Task: estimate the HSE06 result for the neutral calcium self-interstitial in CuCa<sub>2</sub>N<sub>2</sub> (space group I4/mmm) (25-atom simulation cell, with respect to the elemental phases) (remark: doubtful: it includes the strain energy of another functional's geometry).
Answer: ΔE<sub>f</sub> 0.83 eV

Task: estimate the PBEsol+DMFT result for Fe5Sn3 (space group Cmmm).
Answer: maximum long-time d-shell magnetic moment in the paramagnetic phase 2.446 μ_B and maximum instantaneous local moment of a d shell 2.662 μ_B